RPBE ΔSCF on r2SCAN+rVV10 geometries gives an F atom (bonded to 2 Al and Ru of the surface) of reacted WF6 (split into F4W (on Al and Ru) and 2 × F (on Al and Ru)) on bare RuAl(110) (coverage 1.00 per nm²) (remark: not checked against measurements; other products may be lower) a F 1s binding energy plus the adsorbate-free surface's work function minus the 1s binding energy of F bonded to W in gaseous WF$_{6}$ of -3.94 eV.